Compound; Space group; Case; Method; Remark; Result
bare RuAl(110); -; "surface Ru atom (bonded to H, 6 Al and 4 Ru, and to C of the adsorbate; 0.1 Å above the adsorbate-free surface's top heavy atom) beside reacted SiHMe3 (split into C2H6Si (on Ru), H (on Ru) and CH3 (on Ru)), coverage 1.00 per nm²"; PBEsol ΔSCF on r2SCAN+rVV10 geometries; "its lab check passed, but had no case like this; other products may be lower"; Ru 3d5/2 core-level shift with respect to the substrate line 0.12 eV
a free-standing (011) film of 8 cation layers cut from monoclinic (P21/c) Hf0.5Zr0.5O2; -; Hf and Zr in alternate planes, with 4 H2O taken up on each face per 38 Å² cell; one-shot HSE06 on r2SCAN+rVV10 orbitals and geometries; "not checked against measurements; some molecules are loosely bound and turn easily; sensitive to the arrangement of H"; ionization potential change ΔI compared with the bare slab (bulk valence band top to vacuum level, both faces averaged) -1.03 eV
Zn-Sn co-doped wurtzite GaN with 16.7% Zn and 16.7% Sn on the cation sites; -; 0 GPa, Ga32Zn8Sn8N48 quasirandom supercell, single configuration; r2SCAN+rVV10; -; "mean Bader charge on Ga atoms 1.66 e; mean Bader charge on Zn atoms 1.12 e; mean Bader charge on Sn atoms 2.03 e; mean Bader charge on N atoms -1.63 e"
gas-phase reaction CuCp(thf) → CuCp + THF; -; thf: tetrahydrofuran; a collision-limit estimate on PBE0-D3(BJ); not checked against measurements; "upper limit of log10 k∞ (k∞ in s⁻¹) at 200 °C 6.1; upper limit of log10 k∞ (k∞ in s⁻¹) at 300 °C 8.2; upper limit of log10 k∞ (k∞ in s⁻¹) at 400 °C 9.7"
Si3H8* + Cl* → SiH3SiH2SiH2* + HCl* on the Si-terminated IrSi(011) surface (b < a < c); -; -; harmonic transition-state theory on rev-vdW-DF2; "this method missed its lab check on barriers; an adsorbate has partly split; only an estimate, as no saddle converged; further bonds break past the saddle"; 300 °C reverse rate constant per site at unit coverages, log10(k/s⁻¹) 4.1
the gas-phase reaction Mn(CO)4 → Mn(CO)3 + CO; -; -; a collision-limit estimate on ωB97M(2)//PBE0-D3(BJ); "not checked against measurements; the functionals disagree widely; far from the other functionals; a ground state's spin is unsure"; "upper limit of log10 k∞ (k∞ in s⁻¹) at 200 °C -3.1; upper limit of log10 k∞ (k∞ in s⁻¹) at 300 °C 0.8; upper limit of log10 k∞ (k∞ in s⁻¹) at 400 °C 3.5"
substitutional fluorine impurity on a host site 0.7 Å below the stepped (211) face of rhodium; -; fluorine relaxes away from the ideal site; rev-vdW-DF2; metastable, as the impurity lies lower away from the site; "vertical offset of F above the highest atoms of the clean substrate 0.15 Å; deviation of the fluorine atom from the regular lattice position 1.91 Å; minimum F–Rh interatomic distance 2.14 Å; Bader effective charge of F -0.62 e; maximum atomic displacement d_max in the host 0.10 Å"
pristine (110) facet of Mo; -; ordered monolayer of the phosphonic acid C6H7O3P (R-PO(OH)2 → RPO3* + H2, R = phenyl); BEEF-vdW on rev-vdW-DF2 geometries; this kind of calculation missed its lab check; energetically most favorable coverage on a per-molecule basis (out of 3.58, 4.09 and 4.77) 3.58 molecules/nm²
first transition state in the aqueous oxidation of the Si-Ge bond of Si(GeH3)(OH)2-GeH3 (a cluster model of SiGe) by H2O2; -; "3 further explicit waters, etchant at 1 mol/L, multistep oxidation; at this point: Si-O forms and H transfer"; ωB97M-V/SMD//B3LYP-D4; -; "Wiberg index of the scissile Si–Ge bond to the leaving group 0.89; IAO charge on the central Si atom 1.16 e; IAO charge on the leaving Ge 0.14 e; Si-O WBO (bond being formed) 0.36"
CuAu-I ordered In0.5Ga0.5As; P-4m2; Si substitutional on Ga (Si_Ga), In and Ga in alternate (001) planes (the real alloy is mostly random), charge +1, atom: As with 1 Si at 2.40 Å, 1 Ga at 2.53 Å and 2 In at 2.66 Å, 2.4 Å from the defect; PBEsol ΔSCF on r2SCAN geometries; "such values missed their lab check; one k-point can split like atoms by about 0.3 eV"; As 3d binding energy shift with respect to the pristine bulk 0.47 eV
quartz (silicon dioxide); P3221; Re substitutional on Si (Re_Si), total magnetic moment 1 μB for q = 0 and 2 μB for q = -1, metastable configuration at q = -1; HISS; "from an extrapolated curve; such barriers missed their lab check, and real ones can be far lower"; classical electron-capture energy barrier from the crossing of the configuration-coordinate curves, initial charge 0 0.14 eV
polar orthorhombic (Pca21) HfO2 with Dy on 6.25% of the cation sites and compensating vacancies on 1.56% of the O sites; -; stress-free, one quasi-random Hf30Dy2O63 cell, uniform polarization reversal through the tetragonal structure; LDA; "not checked against measurements; the tetragonal structure is distorted"; "switching barrier Eb 60.8 meV per formula unit; energy difference between the reversed and initial states at fixed dopant positions 17.3 meV per formula unit; c-axis spontaneous polarization, half the polarization change on switching 51.8 μC cm⁻²"
(2×2) phase of fcc-site O on Ir(111) at 1/4 ML coverage; -; C atom (bonded to O and Co, and to O of the surface) of intact adsorbed CoCp(CO)2, areal coverage of 0.98 per square nanometer; RPBE ΔSCF on r2SCAN+rVV10 geometries; "its lab check passed, but had no case like this; partly dissociated, with a bond stretched by over 18%; at best metastable, as a reacted form is lower; a bond of the surface opens"; EB(C 1s) (EF = 0, calibrated to one experimental line) 286.14 eV
the Σ3 (55-1)/(117)[1-10] asymmetric tilt grain boundary in fcc Al; -; -; RPBE; not checked against measurements; ideal work of separation 1.52 J/m²
the gas-phase reaction GaH2(NCO) → GaH + HNCO; -; -; transition-state theory on ωB97M-V//PBE0-D3(BJ); not checked against measurements; "log10 k∞ (s⁻¹) at 200 °C -14.2; log10 k∞ (s⁻¹) at 300 °C -9.3; log10 k∞ (s⁻¹) at 400 °C -5.8"
gas-phase F-loss channel [FeF(CO)3]⁺ → [Fe(CO)3]⁺ + F; -; -; ωB97M-V//ωB97X-D3(BJ); not checked against measurements; D(0 K) 3.93 eV
Si(001)-(2×1):H with one Sn atom immediately below the reaction site, which is itself not part of the H coverage; -; reaction Ge2H6(g) → GeH3* + GeH3* (dissociative adsorption) at the two atoms of one dimer (bare Si and bare Si), in-plane supercell area 2.36 nm²; RPBE//r2SCAN+rVV10; not checked against measurements; "adsorption energy of the reactant before it reacts (negative values mean binding) 0.20 eV; E_rxn (product vs. separated reactants) -1.79 eV"
monoclinic (P21/c) ZrO2 with Al on 3.12% of the cation sites, Y on 3.12% of the cation sites and compensating vacancies on 1.56% of the O sites; -; stress-free, one quasi-random Zr30AlYO63 cell; r²SCAN; not checked against measurements; total energy relative to the ferroelectric orthorhombic phase (Pca21) -44.1 meV per formula unit
gas-phase reaction AlH(CH3)Cl → Al(CH2)Cl + H2; -; -; r2SCAN+rVV10//PBE0-D3(BJ); "the same calculation in ωB97M-V missed its lab check on main-group barriers; the saddle lies below the separated products"; enthalpy barrier at 298 K for one step 290.4 kJ/mol
monoclinic gallium(III) oxide; -; H at an interstitial site complexed with a N substitutional on O (H_i–N_O), charge +1, spin 1/2, on the O site with 3 Ga at a mean 1.87 Å, about C1 symmetry, nucleus: Ga with 5 O at 1.95 to 2.11 Å and 1 N at 1.96 Å, 1.96 Å from the atom with the most spin; DD-PBE0 on HSE06 geometries; "this charge is never the stable one; the isotropic part lacks core polarization"; "Fermi contact term for ⁶⁹Ga -107 MHz; Ga-69 dipolar hyperfine constant A_dip (A∥ = A_iso + 2A_dip) 1.97 MHz"
isolated neutral Cd–Pt atom pair; -; Cd → Pt (at rest), vs. E_lab, classical scattering on the repulsive part of V(r), lowest state found; scalar-relativistic r2SCAN; not checked against measurements; "−(1/N)(dE/dx)_n at E = 158 eV 406 eV Å²; −(1/N)(dE/dx)_n at E = 473 eV 800 eV Å²; −(1/N)(dE/dx)_n at E = 1576 eV 1540 eV Å²; −(1/N)(dE/dx)_n at E = 4729 eV 2620 eV Å²"
an isolated pair of neutral As and Ag atoms; -; lowest electronic state found, relative to the separate atoms; scalar-relativistic CCSD(T); not checked against measurements; "E_int at R = 1.4 Å 26.04 eV; E_int at R = 1.5 Å 16.02 eV; E_int at R = 1.6 Å 9.572 eV; E_int at R = 1.8 Å 2.676 eV; E_int at R = 2 Å -0.169 eV; E_int at R = 2.2 Å -1.226 eV"
Al-doped wurtzite Ga0.75Sc0.25N with Al on 25% of cation sites; -; zero external stress, single Ga24Sc12Al12N48 SQS cell, concerted ferroelectric switching via layered hexagonal geometry; r2SCAN+rVV10; -; "cell volume per cation at the saddle point 22.41 Å³; c/a at the transition state 1.306; theoretical band-gap energy (at the transition state) 2.39 eV"
IGZO; P2/m; vanadium substitutional on Ga, ordered cation arrangement, net magnetization 1 μB (q = +1), 2 μB (q = 0); HISS + one-dimensional multiphonon theory with HSE06 coupling; "the carrier changes its orbital on the way; from an extrapolated curve; depends on where the coupling is taken; such values missed their lab check badly, and real capture can be far faster"; direct multiphonon hole capture cross-section at 300 K, charge state 0 4e-20 cm²
gas-phase ligand exchange Ru(Me-amd)2(CO)2 + Al(CH3)3 → Ru(Me-amd)(CH3)(CO)2 + Al(Me-amd)(CH3)2; -; Me-amd: N,N'-dimethylacetamidinate; ωB97M-V//ωB97X-D3(BJ); -; "Eckart-barrier tunneling enhancement factor at the highest saddle point at 100 °C 1; Eckart-barrier tunneling enhancement factor at the highest saddle point at 200 °C 1; Eckart-barrier tunneling enhancement factor at the highest saddle point at 300 °C 1; Eckart-barrier tunneling enhancement factor at the highest saddle point at 400 °C 1"
gaseous ZrI2⁻; -; doublet, anion of: zirconium diiodide; PBE0-D3(BJ)//ωB97X-D3(BJ); a ground state's spin is unsure; quartet–doublet electronic energy gap (EQ − ED) -0.10 eV
gas-phase silylation reaction Co(CH2CHCH2)(CO)3 + SiH2Cl2 → Co(SiHCl2)(CO)3 + CH3CHCH2; -; -; ωB97M-V//ωB97X-D3(BJ); not checked against measurements; "ΔHr(T = 298 K) 16.1 kJ/mol; Gibbs free energy change for the reaction at 100 °C and 1 bar 8.0 kJ/mol; Gibbs free energy change for the reaction at 200 °C and 1 bar 6.2 kJ/mol; Gibbs free energy change for the reaction at 300 °C and 1 bar 4.5 kJ/mol; Gibbs free energy change for the reaction at 400 °C and 1 bar 2.9 kJ/mol"
interstitial H near the interface of amorphous HfO2 on amorphous In2O3; -; 6.8 Å into the amorphous In2O3 from interface 2, bonded to 1 O at charge +1, bonded to 2 In at charge -1; HISS; "one site in one model; not converged with the cell's size; its depth differs with its charge; the same calculation in HSE06 missed its lab check"; effective correlation energy U_eff at charge state 0 -4.06 eV
polar Pca2₁ phase of ZrO2 with 12.5 cat.% Er and compensating vacancies on 3.12% of O sites; -; 0 GPa, Zr28Er4O62 quasirandom supercell, single configuration; r2SCAN+rVV10; "not checked against measurements; a more distorted form of the stress-free polar phase is lower; 4f levels left out"; theoretical band-gap energy (counting any defect levels) 3.84 eV
β-Si3N4 (0001) slab with 6.0 surface NH2 and 6.0 surface NH per square nanometer; -; etch step (*N)2(*NH)Si(NH2) + HF(g) + HF(g) → (*N)2SiF(NH2)···*NH2 + HF(g) (HF adding across the Si-N back bond (to *NH), with a second HF as the proton's relay), 1.50 nm² slab cell; r2SCAN+rVV10; the saddle covers only part of the step; "r(Si-F) at the TS, bond formed 3.78 Å; r(F-H) at the TS, bond formed 1.49 Å; r(N-H) at the TS, bond formed 1.40 Å; F-H distance at the transition state, a bond that the reaction breaks, shorter of two 0.96 Å; F-H distance at the transition state, a bond that the reaction breaks, longer of two 1.09 Å; lower-bound estimate of the imaginary harmonic frequency at the transition state 162 cm^-1"
(10-13)[1-210] symmetric tilt grain boundary in AlB2-type TiB2; -; -; PBEsol + Landauer transport; "the same calculation in r2SCAN missed its lab check on pure metals' clean boundaries; its magnetic state is unsure"; "areal resistance 3.80 fΩ m²; mean probability of electron backscattering at the interface 53.4 %; Landauer conductance divided by cross-sectional area 0.1405 ×10¹⁵ S/m²"
the gas-phase dissociative electron attachment e⁻ + ReO3(OMe) → ReO2(OMe)⁻ + O; -; -; B2GP-PLYP-D3(BJ)//ωB97X-D3(BJ); not checked against measurements; 0 K thermochemical limit for the reaction 4.59 eV